Relaxed structures from a DFT study of As substituting for Si at the metastable form of the coincidence interface of Si-terminated NiSi2(111) with N-terminated TiN(111)

They can include metastable forms and reference structures, such as a clean host or a free molecule. Learned potentials proposed many of the starting structures, and made any amorphous part.

A periodic cell (AsN48Ni36Si71Ti36), relaxed in r2SCAN with the first 45 atoms held:
192
Lattice="9.52 3.2978 0 -7.616 6.5957 0 -0.0978 -0.2688 24.8727" pbc="T T T"
Ti 0.23 1.734 19.207
Ti 2.212 3.739 19.192
Ti -0.53 4.455 19.18
Ti 3.134 1.023 19.334
Ti -2.58 2.3 19.33
Ti -3.425 4.989 19.309
Ti -6.394 5.539 19.324
Ti 4.136 5.991 19.331
Ti 1.374 6.605 19.339
Ti 7.956 2.834 19.395
Ti 5.018 3.283 19.395
Ti -1.523 7.114 19.366
N 4.733 1.567 20.428
N 1.815 2.122 20.371
N -0.968 2.896 20.363
N 6.617 3.94 20.432
N 1.079 4.915 20.362
N 0.097 7.712 20.428
N 0.018 0.171 20.532
N 3.673 4.339 20.528
N -1.768 5.422 20.497
N -3.869 3.402 20.581
N -4.79 5.954 20.581
N 2.978 7.175 20.591
Si -5.063 4.414 21.464
Si 0.92 1.249 21.676
Si -1.271 4.122 21.666
Si 2.285 4.577 21.665
Si 6.45 4.294 22.107
Si 0.495 7.688 22.103
Si -3.096 7.839 22.106
Ni -3.22 3.271 22.644
Ni -4.995 6.576 22.648
Ni 2.54 6.683 22.647
Ni 0.652 3.313 22.863
Ni 8.339 3.252 22.881
Ni 4.474 3.402 22.885
Ni -1.339 6.583 22.905
Si -1.232 2.18 23.397
Si 2.574 2.246 23.407
Si 0.606 5.511 23.41
Si 6.363 2.216 23.459
Si -3.17 5.428 23.485
Si 4.391 5.565 23.486
Si 2.633 8.836 23.491
Si -3.105 3.577 0.076
Si -4.939 6.861 0.078
Si 2.653 6.928 0.078
Si 0.745 3.595 0.2
Si 4.519 3.64 0.216
Si 8.413 3.595 0.213
Si -1.188 6.844 0.23
Ni 2.659 2.445 0.929
Ni -1.202 2.506 0.919
Ni 6.452 2.498 0.921
Ni 0.777 5.826 0.932
Ni -3.092 5.747 0.983
Ni 4.523 5.833 0.984
Ni 2.695 9.09 0.983
Si 0.729 1.405 1.683
Si -1.147 4.696 1.678
Si 2.639 4.672 1.684
Si 6.434 4.705 1.694
Si -3.062 7.966 1.702
Si 0.758 8.01 1.699
Si -4.972 4.692 1.771
Si -1.185 2.506 3.245
Si 2.645 2.478 3.254
Si 6.444 2.507 3.259
Si -3.09 5.783 3.285
Si 0.747 5.817 3.254
Si 4.532 5.813 3.287
Si 2.66 9.092 3.285
Ni 0.716 1.411 4.004
Ni -1.153 4.712 3.996
Ni 2.628 4.668 4.005
Ni 6.44 4.706 4.024
Ni -3.065 7.984 4.04
Ni 0.735 8.021 4.03
Ni -4.978 4.696 4.114
Si -3.05 3.605 4.817
Si 0.722 3.593 4.813
Si 4.544 3.597 4.796
Si 8.343 3.617 4.824
Si -4.998 6.915 4.819
Si -1.154 6.899 4.81
Si 2.621 6.873 4.806
Si -1.161 4.715 6.347
Si 0.71 1.408 6.368
Si -4.994 4.7 6.422
Si 2.614 4.67 6.361
Si 6.445 4.715 6.373
Si -3.071 8.003 6.383
Si 0.736 8.012 6.373
Ni -3.033 3.62 7.114
Ni 0.691 3.595 7.115
Ni 4.546 3.607 7.075
Ni 8.338 3.633 7.136
Ni 2.599 6.845 7.089
Ni -5.008 6.918 7.117
Ni -1.143 6.895 7.116
Si 2.604 2.542 7.931
Si 6.472 2.492 7.914
Si -3.073 5.84 7.865
Si 4.547 5.832 7.86
Si 2.608 9.046 7.914
Si 0.709 5.757 7.999
Si -1.161 2.494 8.068
Si -2.995 3.728 9.488
Si 2.542 6.722 9.512
Si -1.2 6.921 9.537
Si -5.046 7.082 9.518
Si 0.648 3.596 9.554
Si 8.314 3.594 9.584
As 4.586 3.675 9.581
Ni 4.64 5.892 10.135
Ni -3.162 5.988 10.096
Ni 0.668 1.388 10.221
Ni 6.46 2.468 10.183
Ni 2.669 2.713 10.229
Ni 2.51 8.876 10.166
Ni 0.567 5.741 10.269
Ni -1.35 2.599 10.414
Si -4.947 4.76 10.522
Si 4.559 1.503 11.248
Si -1.465 4.974 11.296
Si 0.488 7.847 11.269
Si 6.599 4.415 11.399
Si 2.227 3.849 12.19
Si 0.254 1.703 12.282
Si -6.314 5.557 12.313
Si 4.217 6.105 12.278
N 4.71 1.63 13.007
N 3.697 4.528 13.037
N -1.827 5.379 12.998
N 0.132 7.737 13.019
N 0.143 0.09 13.125
N 1.798 2.304 13.115
N 6.652 3.93 13.1
N 1.085 4.869 13.138
N 2.997 7.22 13.086
N -0.861 2.652 13.241
N -3.922 3.249 13.25
N -4.883 6.041 13.227
Ti -0.27 6.043 14.115
Ti -3.171 6.56 14.124
Ti 6.349 2.163 14.16
Ti -2.239 3.79 14.183
Ti 3.546 2.711 14.325
Ti -1.339 1.069 14.372
Ti 0.606 3.36 14.429
Ti 5.403 4.882 14.377
Ti 2.51 5.556 14.432
Ti 1.544 8.267 14.373
Ti 1.65 0.621 14.482
Ti -5.027 4.432 14.489
N -1.561 7.137 15.438
N -0.65 4.436 15.517
N -3.435 4.954 15.537
N 3.251 1.091 15.558
N 0.307 1.659 15.611
N -2.556 2.192 15.566
N 7.91 2.742 15.563
N 5.089 3.258 15.55
N 2.256 3.857 15.578
N -6.352 5.527 15.629
N 4.122 6.044 15.63
N 1.253 6.635 15.556
Ti -1.902 5.508 16.724
Ti 0.012 0.004 16.843
Ti 4.775 1.636 16.786
Ti 1.933 2.21 16.814
Ti -0.961 2.746 16.795
Ti -3.815 3.288 16.826
Ti 6.645 3.831 16.832
Ti 3.824 4.414 16.832
Ti 0.962 4.993 16.785
Ti -4.714 6.054 16.822
Ti 0.031 7.712 16.8
Ti 2.868 7.187 16.857
N 1.585 0.551 18.038
N 3.535 2.701 18.049
N 0.637 3.317 17.965
N -2.218 3.89 18.013
N 2.567 5.504 18.036
N -0.284 6.1 18.032
N -1.325 1.117 18.054
N 6.354 2.198 18.112
N -5.062 4.414 18.079
N 5.393 4.932 18.087
N -3.129 6.601 18.063
N 1.576 8.274 18.088

A periodic cell (AsN48Ni36Si71Ti36), relaxed in r2SCAN with the first 45 atoms held:
192
Lattice="9.52 3.2978 0 -7.616 6.5957 0 -0.0978 -0.2688 24.8727" pbc="T T T"
Ti 0.23 1.734 19.207
Ti 2.212 3.739 19.192
Ti -0.53 4.455 19.18
Ti 3.134 1.023 19.334
Ti -2.58 2.3 19.33
Ti -3.425 4.989 19.309
Ti -6.394 5.539 19.324
Ti 4.136 5.991 19.331
Ti 1.374 6.605 19.339
Ti 7.956 2.834 19.395
Ti 5.018 3.283 19.395
Ti -1.523 7.114 19.366
N 4.733 1.567 20.428
N 1.815 2.122 20.371
N -0.968 2.896 20.363
N 6.617 3.94 20.432
N 1.079 4.915 20.362
N 0.097 7.712 20.428
N 0.018 0.171 20.532
N 3.673 4.339 20.528
N -1.768 5.422 20.497
N -3.869 3.402 20.581
N -4.79 5.954 20.581
N 2.978 7.175 20.591
Si -5.063 4.414 21.464
Si 0.92 1.249 21.676
Si -1.271 4.122 21.666
Si 2.285 4.577 21.665
Si 6.45 4.294 22.107
Si 0.495 7.688 22.103
Si -3.096 7.839 22.106
Ni -3.22 3.271 22.644
Ni -4.995 6.576 22.648
Ni 2.54 6.683 22.647
Ni 0.652 3.313 22.863
Ni 8.339 3.252 22.881
Ni 4.474 3.402 22.885
Ni -1.339 6.583 22.905
Si -1.232 2.18 23.397
Si 2.574 2.246 23.407
Si 0.606 5.511 23.41
Si 6.363 2.216 23.459
Si -3.17 5.428 23.485
Si 4.391 5.565 23.486
Si 2.633 8.836 23.491
Si -3.111 3.578 0.071
Si -4.944 6.861 0.078
Si 2.648 6.926 0.077
Si 0.742 3.601 0.198
Si 4.519 3.637 0.214
Si 8.414 3.598 0.209
Si -1.193 6.845 0.23
Ni 2.655 2.447 0.921
Ni -1.208 2.515 0.904
Ni 6.459 2.504 0.918
Ni 0.768 5.829 0.938
Ni -3.099 5.744 0.98
Ni 4.519 5.827 0.976
Ni 2.689 9.086 0.985
Si 0.72 1.409 1.664
Si -1.154 4.697 1.683
Si 2.634 4.676 1.679
Si 6.434 4.713 1.688
Si -3.059 7.97 1.68
Si 0.755 8.01 1.713
Si -4.978 4.684 1.767
Si -1.192 2.519 3.228
Si 2.64 2.485 3.239
Si 6.456 2.518 3.253
Si -3.098 5.781 3.28
Si 0.734 5.822 3.261
Si 4.526 5.812 3.277
Si 2.648 9.087 3.284
Ni 0.698 1.417 3.969
Ni -1.169 4.714 4.006
Ni 2.618 4.675 4
Ni 6.446 4.722 4.017
Ni -3.051 7.994 3.995
Ni -4.989 4.681 4.109
Ni 0.731 8.018 4.062
Si -4.997 6.923 4.733
Si -3.064 3.61 4.843
Si 0.711 3.593 4.799
Si 4.548 3.605 4.764
Si 8.337 3.624 4.825
Si -1.167 6.9 4.821
Si 2.616 6.875 4.837
Si 0.681 1.422 6.322
Si 2.615 4.699 6.341
Si -3.05 8.024 6.326
Si -5.013 4.692 6.422
Si -1.179 4.712 6.358
Si 6.45 4.74 6.365
Si 0.716 8.008 6.413
Ni 4.567 3.628 7.043
Ni -5.008 6.961 6.97
Ni 0.689 3.596 7.099
Ni 8.325 3.642 7.143
Ni -1.18 6.893 7.139
Ni 2.591 6.851 7.148
Ni -3.06 3.633 7.167
Si 6.442 2.504 7.93
Si 2.658 2.643 7.876
Si 4.54 5.781 7.931
Si -3.115 5.853 7.873
Si 2.619 9.102 7.888
Si -1.18 2.494 8.05
Si 0.668 5.743 8.008
Si -4.993 7.175 9.177
Si 0.661 3.491 9.512
Si 4.656 3.609 9.477
Si 8.316 3.62 9.618
Si -3.017 3.66 9.56
Si 2.468 6.59 9.592
Si -1.259 6.866 9.572
Ni -3.276 5.973 10.131
Ni 2.412 8.78 10.091
Ni 6.466 2.423 10.165
Ni 2.736 2.79 10.168
Ni 4.647 5.714 10.217
Ni 0.81 1.269 10.317
Ni 0.499 5.634 10.284
Ni -1.293 2.531 10.399
Si -5.104 4.575 10.394
Si 4.577 1.651 11.277
Si 6.492 4.399 11.336
Si -1.506 4.949 11.319
Si 0.48 7.777 11.251
As -5.118 6.535 11.626
Si 2.244 3.809 12.199
Si 0.198 1.667 12.336
Si 4.171 6.09 12.332
N 4.723 1.642 13.043
N -1.836 5.394 13.013
N 0.127 7.719 12.993
N 1.788 2.294 13.138
N 6.624 3.946 13.076
N 3.704 4.469 13.077
N 1.087 4.843 13.131
N 0.043 0.163 13.232
N -3.924 3.249 13.243
N 2.987 7.081 13.19
N -0.888 2.688 13.253
N -4.768 6.082 13.368
Ti -0.227 6.042 14.115
Ti 1.676 8.299 14.143
Ti 6.388 2.18 14.164
Ti -2.26 3.805 14.197
Ti -3.079 6.586 14.227
Ti -1.37 1.076 14.373
Ti 3.541 2.704 14.355
Ti 0.591 3.35 14.442
Ti -5.05 4.448 14.432
Ti 5.397 4.879 14.382
Ti 2.512 5.53 14.445
Ti 1.606 0.587 14.478
N 7.937 2.734 15.527
N -0.647 4.441 15.529
N 1.269 6.65 15.522
N -1.532 7.15 15.467
N 3.238 1.097 15.589
N 0.3 1.671 15.631
N -2.567 2.203 15.58
N 5.093 3.253 15.559
N 2.252 3.835 15.599
N -3.442 4.946 15.557
N -6.357 5.516 15.603
N 4.127 6.04 15.642
Ti -1.889 5.514 16.744
Ti -0.002 -0.005 16.82
Ti 4.784 1.642 16.817
Ti 1.934 2.216 16.834
Ti -0.968 2.748 16.805
Ti -3.817 3.29 16.836
Ti 6.63 3.847 16.848
Ti 3.824 4.401 16.849
Ti 0.963 4.978 16.798
Ti -4.715 6.05 16.825
Ti 2.857 7.192 16.833
Ti 0.03 7.707 16.772
N 1.577 0.543 18.035
N 0.631 3.312 17.972
N -2.223 3.892 18.018
N 2.565 5.507 18.035
N -0.276 6.105 18.031
N -1.325 1.116 18.055
N 6.363 2.2 18.112
N 3.533 2.695 18.059
N -5.071 4.415 18.078
N 5.39 4.938 18.094
N -3.128 6.601 18.067
N 1.58 8.274 18.084

A periodic cell (AsN48Ni36Si71Ti36), relaxed in r2SCAN with the first 45 atoms held:
192
Lattice="9.52 3.2978 0 -7.616 6.5957 0 -0.0978 -0.2688 24.8727" pbc="T T T"
Ti 0.23 1.734 19.207
Ti 2.212 3.739 19.192
Ti -0.53 4.455 19.18
Ti 3.134 1.023 19.334
Ti -2.58 2.3 19.33
Ti -3.425 4.989 19.309
Ti -6.394 5.539 19.324
Ti 4.136 5.991 19.331
Ti 1.374 6.605 19.339
Ti 7.956 2.834 19.395
Ti 5.018 3.283 19.395
Ti -1.523 7.114 19.366
N 4.733 1.567 20.428
N 1.815 2.122 20.371
N -0.968 2.896 20.363
N 6.617 3.94 20.432
N 1.079 4.915 20.362
N 0.097 7.712 20.428
N 0.018 0.171 20.532
N 3.673 4.339 20.528
N -1.768 5.422 20.497
N -3.869 3.402 20.581
N -4.79 5.954 20.581
N 2.978 7.175 20.591
Si -5.063 4.414 21.464
Si 0.92 1.249 21.676
Si -1.271 4.122 21.666
Si 2.285 4.577 21.665
Si 6.45 4.294 22.107
Si 0.495 7.688 22.103
Si -3.096 7.839 22.106
Ni -3.22 3.271 22.644
Ni -4.995 6.576 22.648
Ni 2.54 6.683 22.647
Ni 0.652 3.313 22.863
Ni 8.339 3.252 22.881
Ni 4.474 3.402 22.885
Ni -1.339 6.583 22.905
Si -1.232 2.18 23.397
Si 2.574 2.246 23.407
Si 0.606 5.511 23.41
Si 6.363 2.216 23.459
Si -3.17 5.428 23.485
Si 4.391 5.565 23.486
Si 2.633 8.836 23.491
Si -3.098 3.575 0.076
Si -4.933 6.859 0.077
Si 2.658 6.927 0.078
Si 0.754 3.592 0.2
Si 4.527 3.639 0.216
Si 8.422 3.592 0.213
Si -1.18 6.842 0.23
Ni 2.668 2.442 0.926
Ni -1.193 2.504 0.918
Ni 6.462 2.497 0.92
Ni 0.783 5.822 0.934
Ni -3.082 5.744 0.981
Ni 4.53 5.833 0.982
Ni 2.704 9.088 0.985
Si 0.74 1.404 1.683
Si -1.139 4.691 1.681
Si 2.649 4.668 1.681
Si 6.443 4.705 1.689
Si -3.052 7.964 1.698
Si 0.768 8.007 1.701
Si -4.961 4.691 1.772
Si -1.168 2.501 3.244
Si 2.661 2.471 3.249
Si 6.463 2.503 3.257
Si -3.073 5.778 3.283
Si 0.761 5.809 3.256
Si 4.546 5.813 3.283
Si 2.677 9.089 3.288
Ni 0.734 1.407 4.006
Ni -1.14 4.703 4.001
Ni 2.646 4.661 4.001
Ni 6.454 4.704 4.015
Ni -3.047 7.979 4.032
Ni 0.755 8.012 4.032
Ni -4.958 4.697 4.117
Si -3.037 3.597 4.823
Si 0.741 3.589 4.815
Si 4.563 3.591 4.793
Si 8.358 3.615 4.815
Si -4.977 6.914 4.822
Si -1.139 6.893 4.804
Si 2.644 6.865 4.802
Si 0.733 1.407 6.372
Si -4.967 4.696 6.427
Si -1.143 4.702 6.351
Si 2.645 4.656 6.352
Si 6.46 4.71 6.361
Si -3.05 8 6.371
Si 0.758 8.004 6.373
Ni -3.022 3.607 7.13
Ni 0.722 3.59 7.119
Ni 4.574 3.593 7.084
Ni 8.347 3.626 7.119
Ni 2.643 6.83 7.079
Ni -4.979 6.932 7.123
Ni -1.126 6.891 7.104
Si 6.461 2.502 7.922
Si -3.061 5.834 7.867
Si 4.578 5.771 7.903
Si 2.632 9.05 7.877
Si 2.662 2.565 7.964
Si 0.735 5.759 7.981
Si -1.137 2.493 8.061
Si 8.316 3.639 9.548
Si -2.992 3.714 9.496
Si 2.618 6.707 9.453
Si -1.219 6.897 9.481
Si -5.018 7.108 9.543
Si 0.662 3.598 9.556
Si 4.63 3.623 9.558
Ni -3.161 5.98 10.099
Ni 2.576 8.899 10.11
Ni 0.681 1.394 10.218
Ni 6.471 2.454 10.159
Ni 2.702 2.767 10.228
Ni 0.588 5.735 10.246
Ni 4.682 5.795 10.166
Ni -1.338 2.605 10.406
Si -4.936 4.718 10.531
Si 4.542 1.571 11.208
As 0.557 7.848 11.235
Si 6.5 4.444 11.322
Si -1.453 4.958 11.286
Si 2.234 3.853 12.193
Si 0.254 1.7 12.276
Si -6.292 5.56 12.308
Si 4.217 6.108 12.284
N 4.705 1.639 12.984
N -1.819 5.378 12.988
N 0.146 0.08 13.112
N 1.796 2.303 13.112
N 6.63 3.941 13.054
N 3.69 4.535 13.054
N 1.083 4.869 13.14
N 2.992 7.227 13.085
N 0.102 7.725 13.138
N -0.866 2.648 13.233
N -4.878 6.046 13.232
N -3.926 3.258 13.254
Ti -0.28 6.038 14.139
Ti -3.171 6.569 14.108
Ti 6.335 2.168 14.155
Ti -2.244 3.792 14.178
Ti -1.365 1.065 14.343
Ti 3.536 2.712 14.326
Ti 0.601 3.354 14.425
Ti 5.401 4.881 14.367
Ti 2.505 5.556 14.437
Ti 1.542 8.268 14.389
Ti 1.643 0.623 14.483
Ti -5.029 4.434 14.495
N -1.573 7.138 15.446
N -0.653 4.431 15.521
N -3.436 4.955 15.536
N 3.247 1.091 15.555
N 0.301 1.658 15.607
N -2.558 2.191 15.559
N 7.907 2.749 15.564
N 5.083 3.261 15.551
N 2.251 3.856 15.578
N -6.351 5.529 15.633
N 4.119 6.045 15.631
N 1.253 6.636 15.57
Ti -1.907 5.505 16.727
Ti 0.013 0.009 16.843
Ti 4.77 1.637 16.787
Ti 1.934 2.212 16.814
Ti -0.963 2.743 16.791
Ti -3.815 3.284 16.824
Ti 6.641 3.834 16.833
Ti 3.821 4.417 16.832
Ti 0.96 4.99 16.787
Ti -4.714 6.057 16.822
Ti 0.025 7.716 16.805
Ti 2.868 7.19 16.863
N 1.584 0.552 18.039
N 3.533 2.702 18.049
N 0.635 3.315 17.965
N -2.219 3.889 18.013
N 2.564 5.506 18.038
N -0.286 6.099 18.033
N -1.327 1.116 18.054
N 6.351 2.2 18.113
N -5.061 4.414 18.08
N 5.392 4.933 18.087
N -3.128 6.602 18.063
N 1.575 8.276 18.09

A periodic cell (AsN48Ni36Si71Ti36), relaxed in r2SCAN with the first 45 atoms held:
192
Lattice="9.52 3.2978 0 -7.616 6.5957 0 -0.0978 -0.2688 24.8727" pbc="T T T"
Ti 0.23 1.734 19.207
Ti 2.212 3.739 19.192
Ti -0.53 4.455 19.18
Ti 3.134 1.023 19.334
Ti -2.58 2.3 19.33
Ti -3.425 4.989 19.309
Ti -6.394 5.539 19.324
Ti 4.136 5.991 19.331
Ti 1.374 6.605 19.339
Ti 7.956 2.834 19.395
Ti 5.018 3.283 19.395
Ti -1.523 7.114 19.366
N 4.733 1.567 20.428
N 1.815 2.122 20.371
N -0.968 2.896 20.363
N 6.617 3.94 20.432
N 1.079 4.915 20.362
N 0.097 7.712 20.428
N 0.018 0.171 20.532
N 3.673 4.339 20.528
N -1.768 5.422 20.497
N -3.869 3.402 20.581
N -4.79 5.954 20.581
N 2.978 7.175 20.591
Si -5.063 4.414 21.464
Si 0.92 1.249 21.676
Si -1.271 4.122 21.666
Si 2.285 4.577 21.665
Si 6.45 4.294 22.107
Si 0.495 7.688 22.103
Si -3.096 7.839 22.106
Ni -3.22 3.271 22.644
Ni -4.995 6.576 22.648
Ni 2.54 6.683 22.647
Ni 0.652 3.313 22.863
Ni 8.339 3.252 22.881
Ni 4.474 3.402 22.885
Ni -1.339 6.583 22.905
Si -1.232 2.18 23.397
Si 2.574 2.246 23.407
Si 0.606 5.511 23.41
Si 6.363 2.216 23.459
Si -3.17 5.428 23.485
Si 4.391 5.565 23.486
Si 2.633 8.836 23.491
Si -3.101 3.575 0.075
Si -4.937 6.859 0.078
Si 2.654 6.928 0.078
Si 0.75 3.595 0.199
Si 4.522 3.639 0.216
Si 8.417 3.594 0.213
Si -1.187 6.842 0.229
Ni 2.663 2.443 0.927
Ni -1.195 2.508 0.917
Ni 6.456 2.497 0.92
Ni 0.777 5.826 0.932
Ni -3.089 5.742 0.982
Ni 4.526 5.834 0.981
Ni 2.697 9.089 0.986
Si 0.735 1.404 1.683
Si -1.144 4.695 1.683
Si 2.642 4.672 1.678
Si 6.44 4.706 1.686
Si -3.058 7.961 1.698
Si 0.762 8.008 1.704
Si -4.97 4.692 1.774
Si -1.173 2.507 3.243
Si 2.652 2.474 3.25
Si 6.454 2.501 3.256
Si -3.084 5.776 3.284
Si 0.751 5.815 3.255
Si 4.539 5.814 3.282
Si 2.666 9.089 3.288
Ni 0.726 1.409 4.005
Ni -1.147 4.71 4.006
Ni 2.635 4.67 3.995
Ni 6.452 4.705 4.007
Ni -3.057 7.973 4.031
Ni 0.742 8.015 4.041
Ni -4.973 4.694 4.121
Si -3.046 3.599 4.815
Si 0.734 3.591 4.812
Si 4.554 3.593 4.769
Si 8.351 3.616 4.818
Si -4.989 6.912 4.825
Si -1.149 6.896 4.82
Si 2.629 6.868 4.813
Si 2.628 4.669 6.344
Si 6.458 4.709 6.348
Si 0.721 1.41 6.371
Si -4.984 4.698 6.431
Si -1.15 4.713 6.358
Si -3.062 7.992 6.369
Si 0.746 8.002 6.386
Ni 4.56 3.597 7.043
Ni -3.031 3.604 7.113
Ni 0.717 3.596 7.113
Ni 8.34 3.625 7.127
Ni 2.623 6.833 7.101
Ni -4.998 6.928 7.13
Ni -1.139 6.897 7.136
Si 6.443 2.512 7.915
Si -3.072 5.836 7.869
Si 4.56 5.777 7.874
Si 2.621 9.044 7.914
Si -1.138 2.493 8.049
Si 2.652 2.566 7.953
Si 0.719 5.76 8.001
Si 4.583 3.64 9.444
Si 0.676 3.618 9.545
Si 8.349 3.589 9.536
Si -3.012 3.744 9.462
Si 2.549 6.729 9.512
Si -5.035 7.112 9.549
Si -1.21 6.945 9.563
Ni 4.614 5.827 10.125
Ni -3.172 6.003 10.097
Ni 0.671 1.41 10.215
Ni 6.456 2.498 10.155
Ni 2.708 2.778 10.222
Ni 2.52 8.886 10.168
Ni 0.57 5.76 10.267
Ni -1.31 2.676 10.377
Si -4.946 4.733 10.527
Si 4.538 1.582 11.204
As 6.485 4.523 11.265
Si -1.463 4.992 11.284
Si 0.497 7.856 11.266
Si 2.243 3.849 12.19
Si 0.263 1.702 12.281
Si -6.311 5.556 12.312
Si 4.203 6.117 12.284
N 4.707 1.639 12.98
N -1.829 5.381 12.988
N 0.131 7.74 13.016
N 0.143 0.09 13.125
N 1.8 2.304 13.114
N 3.699 4.536 13.05
N 1.087 4.869 13.13
N 2.99 7.225 13.095
N -0.866 2.647 13.231
N 6.64 3.913 13.191
N -4.884 6.043 13.228
N -3.929 3.249 13.251
Ti 6.346 2.17 14.145
Ti -0.269 6.041 14.114
Ti -3.173 6.569 14.106
Ti -2.242 3.792 14.173
Ti 3.542 2.709 14.326
Ti -1.352 1.063 14.363
Ti 0.604 3.359 14.423
Ti 5.398 4.881 14.387
Ti 2.504 5.557 14.436
Ti 1.542 8.268 14.374
Ti 1.647 0.622 14.485
Ti -5.028 4.435 14.496
N -1.565 7.136 15.436
N -0.654 4.436 15.51
N -3.435 4.956 15.533
N 3.25 1.091 15.555
N 0.306 1.661 15.611
N -2.558 2.194 15.569
N 7.911 2.741 15.568
N 5.083 3.256 15.559
N 2.252 3.857 15.578
N -6.354 5.529 15.631
N 4.118 6.048 15.635
N 1.249 6.637 15.557
Ti -1.905 5.503 16.723
Ti 0.013 0.006 16.845
Ti 4.772 1.632 16.788
Ti 1.935 2.211 16.814
Ti -0.959 2.75 16.794
Ti -3.818 3.291 16.832
Ti 6.643 3.83 16.838
Ti 3.82 4.417 16.836
Ti 0.958 4.993 16.782
Ti -4.713 6.058 16.819
Ti 0.027 7.711 16.8
Ti 2.862 7.189 16.86
N 1.585 0.552 18.039
N 3.536 2.701 18.05
N 0.637 3.317 17.965
N -2.219 3.888 18.013
N 2.563 5.505 18.038
N -0.286 6.099 18.031
N -1.325 1.119 18.055
N 6.353 2.197 18.114
N -5.064 4.416 18.08
N 5.391 4.933 18.088
N -3.129 6.6 18.064
N 1.572 8.277 18.089
